compound & space group & functional & result \\
\hline
Bi2GeTeO8 & P-1 & r2SCAN & density ρ 8.42 g/cm3; E_coh per atom 4.17 eV/atom \\
tetragonal InPt2Lu2 & No. 127 & PBE & density ρ 13.28 g/cm3; energy above the convex hull of competing phases 21 meV per atom; E_coh per atom 5.40 eV/atom; density of states at the Fermi level 0.57 per eV per atom \\
FeGeO3 & Cc & r2SCAN+U & density ρ 5.98 g/cm3; energy above the convex hull of competing phases 114 meV per atom \\
Lu3Pt5Al6 & I4/mmm & r2SCAN & density ρ 11.18 g/cm3; energy above the convex hull of competing phases 131 meV per atom; E_coh per atom 5.56 eV/atom; density of states at the Fermi level 0.44 per eV per atom \\